First-principles data

optB88-vdW//rev-vdW-DF2 predicts that AlCpCl2 adsorbed on Al-terminated Al3Ti(110) (remark: the same calculation in rev-vdW-DF2 missed its lab check on binding energies) has a free energy of adsorption with harmonic vibrational contributions at 200 °C and 10 Pa of -0.82 eV, a free energy of adsorption with harmonic vibrational contributions at 300 °C and 10 Pa of -0.54 eV and a free energy of adsorption with harmonic vibrational contributions at 400 °C and 10 Pa of -0.27 eV.

rev-vdW-DF2 gives SiH3F(ads) on Mo3Si(110) with Si termination (remark: this method missed its lab check on binding energies) a free energy of adsorption with harmonic vibrational contributions at 200 °C and 10 Pa of -0.30 eV, a free energy of adsorption with harmonic vibrational contributions at 300 °C and 10 Pa of -0.05 eV and a free energy of adsorption with harmonic vibrational contributions at 400 °C and 10 Pa of 0.21 eV.

r2SCAN+rVV10//rev-vdW-DF2 predicts that C2H4 adsorbed on the Si/Ti termination of Ti5Si3(0001) (remark: the same calculation in rev-vdW-DF2 missed its lab check on binding energies; run without spin, with rev-vdW-DF2's change with spin added; the program warned about an electronic state) has a free energy of adsorption with harmonic vibrational contributions at 200 °C and 10 Pa of -0.90 eV, a free energy of adsorption with harmonic vibrational contributions at 300 °C and 10 Pa of -0.64 eV and a free energy of adsorption with harmonic vibrational contributions at 400 °C and 10 Pa of -0.38 eV.

optB88-vdW//rev-vdW-DF2 gives CH2NH/HfSi(210) (Si termination, lattice parameters b < c < a) (remark: the same calculation in rev-vdW-DF2 missed its lab check on binding energies) a free energy of adsorption with harmonic vibrational contributions at 200 °C and 10 Pa of -0.51 eV, a free energy of adsorption with harmonic vibrational contributions at 300 °C and 10 Pa of -0.24 eV and a free energy of adsorption with harmonic vibrational contributions at 400 °C and 10 Pa of 0.03 eV.